Calculated properties

Y2TiSnO6 (yttrium titanium tin oxide) (space group P-6m2, no. 187) was studied in r2SCAN+rVV10, where its energy of formation equals -3.07 eV per atom. Within r2SCAN+U, Mg3MnVO5 (magnesium manganese vanadium oxide) (space group Cm, no. 8) is found to have an energy of formation of -2.64 eV per atom. Rh3F4 (space group P1) was studied in r2SCAN meta-GGA, where its energy of formation equals -1.30 eV per atom. Within r2SCAN meta-GGA, the La-Fe-Sn compound La2Fe3Sn5 (space group P-1, no. 2) is found to have an energy of formation of -0.42 eV per atom. NiBe3O (space group P-4m2) was studied in DFT (PBEsol), where its energy of formation equals -1.29 eV per atom. Within r2SCAN+U, MnRuO3 (manganese ruthenium oxide) (space group R-3, no. 148) is found to have an energy of formation of -1.55 eV per atom. Within r2SCAN meta-GGA, LaGaO2 (lanthanum gallium oxide) (space group P4/nmm, no. 129) is found to have an energy of formation of -2.57 eV per atom. Within r2SCAN+U, NiSi(BO3)2 (space group R-3, no. 148) is found to have an energy of formation of -2.47 eV per atom. AgCo2O4 (space group P2/m) was studied in r2SCAN+U, where its energy of formation equals -0.89 eV per atom. Within r2SCAN+U, YCoMnF7 (yttrium cobalt manganese fluoride) (space group P2_12_12_1, no. 19) is found to have an energy of formation of -3.37 eV per atom. Within r2SCAN meta-GGA, TlAsO3 (space group P2_1, no. 4) is found to have an energy of formation of -1.20 eV per atom. Within r2SCAN+rVV10, Ag5BiSeS3 (space group P2_1, no. 4) is found to have an energy of formation of -0.18 eV per atom. LaHfO (lanthanum hafnium oxide) (space group Pbcm, no. 57) was studied in r2SCAN meta-GGA, where its energy of formation equals -1.97 eV per atom. Within r2SCAN+U, Sr3NiO4 (space group Pmmm) is found to have an energy of formation of -2.53 eV per atom. Cu2HgSiTe2S2 (space group C2, no. 5) was studied in r2SCAN meta-GGA, where its energy of formation equals -0.29 eV per atom. Within r2SCAN+rVV10, ScSnSbS5 (space group P2_1/m, no. 11) is found to have an energy of formation of -0.96 eV per atom.